First-principles data

Formula & System & Theory & Remark & Result \\
\hline
pristine (110) surface of rutile GeO₂ & ordered monolayer of the phosphonic acid C6H7O3P (R-PO(OH)2 → RPO3H* + H*, R = phenyl, H* on a surface anion), molecular coverage 2.8 nm⁻², 1 per periodic cell & optB88-vdW on rev-vdW-DF2 geometries & not checked against measurements; sensitive to the slab's thickness & reaction energy per molecule (from the uncoated surface and the gas, negative if favourable) -3.48 eV \\
hydrogen-terminated germanium (100) 2×1 surface with one hydrogen atom on every dimer atom & ordered monolayer of the alkene C9H10 (Ge-H* + R-CH=CH2 → Ge-CH2CH2R*, R = benzyl), molecular coverage 3.13 nm⁻², 2 per periodic cell & optB88-vdW on rev-vdW-DF2 geometries & not checked against measurements & reaction energy per molecule (from the uncoated surface and the gas, negative if favourable) -1.90 eV \\
bare Rh(111) & ordered monolayer of the phosphonic acid C10H6F17O3P (R-PO(OH)2 → RPO3* + H2, R = 1H,1H,2H,2H-perfluorodecyl), 2.68 molecules per nm², 1 per cell & BEEF-vdW on rev-vdW-DF2 geometries & not checked against measurements & reaction energy per molecule (from the uncoated surface and the gas, negative if favourable) -1.25 eV; work function of the uncoated surface 5.36 eV \\
bare Ir(111) surface & ordered monolayer of the phosphonic acid C18H39O3P (R-PO(OH)2 → RPO3* + H2, R = octadecyl), molecular coverage 3.93 nm⁻², 1 per periodic cell & BEEF-vdW on rev-vdW-DF2 geometries & not checked against measurements; a thicker slab probably binds a little more strongly & reaction energy per molecule (from the uncoated surface and the gas, negative if favourable) -1.64 eV \\
pristine (110) surface of rutile SnO₂ & ordered monolayer of the sulfonic acid C12H26O3S (R-SO3H → RSO3* + H*, R = dodecyl, H* on a surface anion), molecular coverage 2.33 nm⁻², 1 per periodic cell & optB88-vdW on rev-vdW-DF2 geometries & not checked against measurements; sensitive to the slab's thickness & reaction energy per molecule (from the uncoated surface and the gas, negative if favourable) -4.33 eV \\
bare Nb(110) surface & ordered monolayer of the phosphonic acid C6H7O3P (R-PO(OH)2 → RPO3H* + ½ H2, R = phenyl), molecular coverage 5.21 nm⁻², 2 per periodic cell & optB88-vdW on rev-vdW-DF2 geometries & not checked against measurements; a packing that reacted further is lower, so the layer may not last & reaction energy per molecule (from the uncoated surface and the gas, negative if favourable) -3.07 eV \\
adsorbate-free wurtzite-structure ZnO(101̄0) & ordered monolayer of the carboxylic acid C7H6O2 (R-COOH → RCOO* + H*, R = phenyl, H* on a surface anion), molecular coverage 2.98 nm⁻², 1 per periodic cell & optB88-vdW on rev-vdW-DF2 geometries & not checked against measurements & reaction energy per molecule (from the uncoated surface and the gas, negative if favourable) -2.90 eV \\
bare tetragonal SrTiO3(001), TiO2-ended & ordered monolayer of the sulfonic acid C12H26O3S (R-SO3H → RSO3* + H*, R = dodecyl, H* on a surface anion), molecular coverage 3.3 nm⁻², 1 per periodic cell & rev-vdW-DF2 & not checked against measurements & reaction energy per molecule (from the uncoated surface and the gas, negative if favourable) -3.64 eV; reaction energy per area (from the uncoated surface and the gas, negative if favourable) -12.0 eV/nm² \\
clean TiN(100) & ordered monolayer of the thiol C6H5F9S (R-SH → RS* + ½ H2, R = 1H,1H,2H,2H-perfluorohexyl), molecular coverage 2.8 nm⁻², 1 per periodic cell & BEEF-vdW on rev-vdW-DF2 geometries & not checked against measurements & reaction energy per molecule (from the uncoated surface and the gas, negative if favourable) -1.44 eV; work function of the uncoated surface 3.15 eV \\
clean GaN(101̄0) & ordered monolayer of the phosphonic acid C12H27O3P (R-PO(OH)2 → RPO3H* + H*, R = dodecyl, H* on a surface anion), molecular coverage 2.43 nm⁻², 2 per periodic cell & rev-vdW-DF2 & not checked against measurements; protons moved, so the layer isn't quite the equation's product & reaction energy per molecule (from the uncoated surface and the gas, negative if favourable) -5.92 eV; reaction energy per area (from the uncoated surface and the gas, negative if favourable) -14.4 eV/nm² \\
bare Cu(111) surface & ordered monolayer of the phosphonic acid C4H11O3P (R-PO(OH)2 → RPO3* + H2, R = butyl), molecular coverage 5.21 nm⁻², 2 per periodic cell & rev-vdW-DF2 & not checked against measurements; the molecules pull a cation off the surface, and may etch it & reaction energy per molecule (from the uncoated surface and the gas, negative if favourable) -0.68 eV; reaction energy per area (from the uncoated surface and the gas, negative if favourable) -3.5 eV/nm² \\
bare Al(111) surface & ordered monolayer of the thiol C11H22S (R-SH → RS* + ½ H2, R = undec-10-enyl), molecular coverage 4.84 nm⁻², 1 per periodic cell & BEEF-vdW on rev-vdW-DF2 geometries & not checked against measurements; a thicker slab binds a little more weakly & reaction energy per molecule (from the uncoated surface and the gas, negative if favourable) -1.54 eV \\
bare CoSi2(111), ending in a Si-Co-Si trilayer & ordered monolayer of the phosphonic acid C8H19O3P (R-PO(OH)2 → RPO3H* + ½ H2, R = octyl), molecular coverage 4.1 nm⁻², 2 per periodic cell & BEEF-vdW on rev-vdW-DF2 geometries & not checked against measurements; a packing that reacted further is lower, so the layer may not last; a proton has passed between the heads, so the equation gives their average form; includes a rearrangement of the surface & reaction energy per molecule (from the uncoated surface and the gas, negative if favourable) -2.11 eV \\
pristine (110) surface of rutile TiO₂ & ordered monolayer of the thiol C12H23F3S (R-SH → RS* + H*, R = 12,12,12-trifluorododecyl, H* on a surface anion), molecular coverage 2.61 nm⁻², 1 per periodic cell & optB88-vdW on rev-vdW-DF2 geometries & not checked against measurements; sensitive to the slab's thickness & reaction energy per molecule (from the uncoated surface and the gas, negative if favourable) -2.34 eV \\
bare RuAl(110) & ordered monolayer of the phosphonic acid C4H11O3P (R-PO(OH)2 → RPO3H* + ½ H2, R = butyl), 3.19 molecules per nm², 2 per cell & rev-vdW-DF2 & not checked against measurements; r2SCAN+rVV10's magnetism here may be an artefact & reaction energy per molecule (from the uncoated surface and the gas, negative if favourable) -2.26 eV; reaction energy per area (from the uncoated surface and the gas, negative if favourable) -7.2 eV/nm²; work function of the uncoated surface 4.96 eV \\
clean (001) surface of monoclinic HfO₂ & ordered monolayer of the carboxylic acid C13H10O2 (R-COOH → RCOO* + H*, R = biphenyl-4-yl, H* on a surface anion), molecular coverage 2.53 nm⁻², 2 per periodic cell & rev-vdW-DF2 & not checked against measurements; the surface may rebuild to a lower form; includes a rearrangement of the surface & reaction energy per molecule (from the uncoated surface and the gas, negative if favourable) -3.13 eV; reaction energy per area (from the uncoated surface and the gas, negative if favourable) -7.9 eV/nm² \\
clean MgO(100) & ordered monolayer of the thiol C10H5F17S (R-SH → RS* + H*, R = 1H,1H,2H,2H-perfluorodecyl, H* on a surface anion), molecular coverage 2.84 nm⁻², 1 per periodic cell & optB88-vdW on rev-vdW-DF2 geometries & not checked against measurements; protons moved, so the layer isn't quite the equation's product & reaction energy per molecule (from the uncoated surface and the gas, negative if favourable) -1.72 eV \\
clean NiAl(110) & ordered monolayer of the thiol C6H6S (R-SH → RS* + ½ H2, R = phenyl), molecular coverage 4.33 nm⁻², 2 per periodic cell & r²SCAN+rVV10 on rev-vdW-DF2 geometries & not checked against measurements & reaction energy per molecule (from the uncoated surface and the gas, negative if favourable) -1.56 eV; work function of the uncoated surface 4.86 eV \\
bare Co(0001) surface & ordered monolayer of the carboxylic acid C13H23F3O2 (R-COOH → RCOO* + ½ H2, R = 12,12,12-trifluorododecyl), molecular coverage 4.76 nm⁻², 1 per periodic cell & optB88-vdW on rev-vdW-DF2 geometries & not checked against measurements & reaction energy per molecule (from the uncoated surface and the gas, negative if favourable) -2.50 eV \\
clean AlN(101̄0) & ordered monolayer of the thiol C12H23F3S (R-SH → RS* + H*, R = 12,12,12-trifluorododecyl, H* on a surface anion), molecular coverage 2.59 nm⁻², 2 per periodic cell & BEEF-vdW on rev-vdW-DF2 geometries & not checked against measurements & reaction energy per molecule (from the uncoated surface and the gas, negative if favourable) -3.63 eV \\
clean ZrN(100) & ordered monolayer of the amine C4H11N (R-NH2 → RNH2*, R = butyl), molecular coverage 3.18 nm⁻², 1 per periodic cell & rev-vdW-DF2 & not checked against measurements & reaction energy per molecule (from the uncoated surface and the gas, negative if favourable) -1.31 eV; reaction energy per area (from the uncoated surface and the gas, negative if favourable) -4.2 eV/nm²; work function of the uncoated surface 2.73 eV \\
clean Ta-terminated θ-TaN(0001) & ordered monolayer of the phosphonic acid C6H7O3P (R-PO(OH)2 → RPO3H* + ½ H2, R = phenyl), molecular coverage 3.36 nm⁻², 1 per periodic cell & optB88-vdW on rev-vdW-DF2 geometries & not checked against measurements; the uncoated surface has a lower, rebuilt form; a packing that reacted further is lower, so the layer may not last & reaction energy per molecule (from the uncoated surface and the gas, negative if favourable) -3.43 eV \\
bare Ni(111) surface & ordered monolayer of the thiol C12H23F3S (R-SH → RS* + ½ H2, R = 12,12,12-trifluorododecyl), molecular coverage 3.85 nm⁻², 1 per periodic cell & optB88-vdW on rev-vdW-DF2 geometries & not checked against measurements & reaction energy per molecule (from the uncoated surface and the gas, negative if favourable) -3.00 eV \\
bare Au(111) surface & ordered monolayer of the carboxylic acid C12H25NO2 (R-COOH → RCOO* + ½ H2, R = 11-aminoundecyl), molecular coverage 5.49 nm⁻², 2 per periodic cell & r²SCAN+rVV10 on rev-vdW-DF2 geometries & not checked against measurements; without the herringbone reconstruction & reaction energy per molecule (from the uncoated surface and the gas, negative if favourable) -0.95 eV; work function of the uncoated surface 5.28 eV \\